Calculated properties

Crystal & Space group & Theory & Result \\
\hline
Ga$_4$P$_3$As & Cm, monoclinic & PBEsol & mean high-frequency relative permittivity 11.29; long-wavelength refractive index n$_∞$ averaged over polarisation directions 3.361 \\
Al$_4$As$_3$P & P-43m, cubic & PBE & mean high-frequency relative permittivity 9.052; long-wavelength refractive index n$_∞$ averaged over polarisation directions 3.009; Δn (n$_e$ − n$_o$) 0.000 \\